DFT results

Within HSE, the neutral copper self-interstitial in Cu₄TlS₃ (P4/mmm) (32-atom host supercell) is found to have an electronic density of states near the Fermi level (within about 0.4 eV) of 0.314 states/eV per atom.
Within r²SCAN, the (010) Co₄PdNi surface (Amm2) (t_film = 5.1 Å) is found to have a surface energy σ of 2.1 J m-2.
Within HSE, Ba substituting for La in LaNi2In (P63/mmc) (1 in 8) (remark: doubtful: it includes the strain energy of another functional's geometry) is found to have a ΔE_sub of 1.3 eV.
Within GGA-PBEsol, substitutional cobalt on the tantalum site (6-fold site) in ε-TaN (P6̄2m) (on 1 of 18 sublattice sites) is found to have an electronic density of states near the Fermi level (within about 0.4 eV) of 0.182 states/eV per atom.
Within r2SCAN+D3(BJ)-ATM, Al substituting for Ti (14-fold site) in Ti (P6/mmm) (1 in 36) is found to have a ΔE_sub of -0.9 eV.
CsKCd2Sb2 (C2/m) was studied in HSE, where its theoretical bandgap energy equals 0.8 eV.
Within optPBE-vdW, substitutional nitrogen on the sulfur site in ordered BaSe₁.₅S₀.₅ (P1) (x_N = 16.7%) is found to have a theoretical max. energy gap near E_F of 0.522 eV and a theoretical HOMO-LUMO energy gap ΔE_HL of 0.522 eV.
Within revTPSS, Ba₃Be₃AsP₂H₃ (R3) is found to have a cell volume per atom of 18 Å³ per atom.
Substitutional tantalum on the tungsten site in WMo₂Cr (P4mm) (on 1 of 8 sublattice sites) was studied in GGA-PBEsol, where its electronic density of states near the Fermi level (within about 0.4 eV) equals 0.649 states/eV per atom.
Within BEEF-vdW, the (101̄0) FeB₄ surface (P6₃/mmc) (t_film = 9.9 Å) (remark: doubtful: it includes the strain energy of another functional's geometry) is found to have a surface energy σ of 2.5 J m-2.
The (110) surface of YbIr (Pm-3m) (13.9 Å film) was studied in r²SCAN (remark: doubtful), where its electronic density of states near the Fermi level (within about 0.2 eV) equals 3.733 states/eV per atom.
The neutral indium vacancy (site 5 of 6) in In₆GaAlP₈ (R3m) (48 atoms per supercell, pure elements as reference) was studied in r2SCAN+D3(BJ)-ATM, where its E_form equals 4.7 eV.